Calculated properties

compound, symmetry, system, method, atomic volume [Å³/atom]
Ce2 Ir3 Pd1 Si4, "P-4m2, no. 115", at 2.5 GPa, PET-OMat-S (machine-learned potential), 17.1
Ca1 Nb2 S6, "C2/m, no. 12", -1% uniaxial strain along [100], PBEsol, 23.6